Computed values

crystal & system & theory & remark & binding energy per atom relative to isolated adatoms (positive = bound) [eV] & detachment energy of one atom to an isolated adatom [eV] & formation energy per metal atom (reference: bulk metal) [eV] & E$_{b}$ = (E$_{slab}$ + n E$_{atom}$ − E$_{cluster}$/slab)/n [eV] \\
\hline
Au2 cluster on Cu(111) & putative global minimum, unreacted with the surface & DFT (PBEsol) & the same calculation in r2SCAN+rVV10 missed its lab check & 0.06 & 0.11 & 0.35 & 3.38 \\